DFT results

At the DFT-HSE06 level, Pd on Zr's site in monoclinic ZrO2 (P21/c) (charge -3, spin 1/2, about C1 symmetry, nucleus: O with 3 Zr at 2.12 to 2.17 Å and 1 Pd at 2.26 Å, 2.26 Å from the atom with the most spin) shows a smallest-magnitude principal value of the ¹⁷O hyperfine tensor of -41.3 MHz, an intermediate-magnitude principal value of the ¹⁷O hyperfine tensor of -41.7 MHz, an oxygen-17 hyperfine interaction tensor eigenvalue farthest from zero of -77.3 MHz and a core-polarization contribution to the ¹⁷O isotropic hyperfine coupling constant of 9.17 MHz.
According to DFT-HSE06, the Cl_O–Si_Al center in sapphire (aluminum(III) oxide) (charge +1, spin 1/2, about C1 symmetry, nucleus: O with 1 Si at 1.73 Å and 3 Al at 1.87 to 2.18 Å, 1.73 Å from the atom with the most spin) (remark: this charge is never the stable one) has a smallest-magnitude principal value of the ¹⁷O hyperfine tensor of -64.0 MHz, an intermediate-magnitude principal value of the ¹⁷O hyperfine tensor of -64.5 MHz, an oxygen-17 hyperfine interaction tensor eigenvalue farthest from zero of -86.3 MHz and a core-polarization contribution to the ¹⁷O isotropic hyperfine coupling constant of 4.37 MHz.
According to DFT-HSE06, La on Hf's site next to Zr on Hf's site in HfO2 (Pca21) (charge 0, spin 1/2, about C1 symmetry, nucleus: O with 3 Hf at 2.11 to 2.24 Å and 1 La at 2.43 Å, 4.66 Å from the atom with the most spin) (remark: a lower, rearranged state exists; the electron may be partly the host's own) has a smallest-magnitude principal value of the ¹⁷O hyperfine tensor of -0.80 MHz, an intermediate-magnitude principal value of the ¹⁷O hyperfine tensor of -0.81 MHz, an oxygen-17 hyperfine interaction tensor eigenvalue farthest from zero of -9.67 MHz and a core-polarization contribution to the ¹⁷O isotropic hyperfine coupling constant of 2.48 MHz.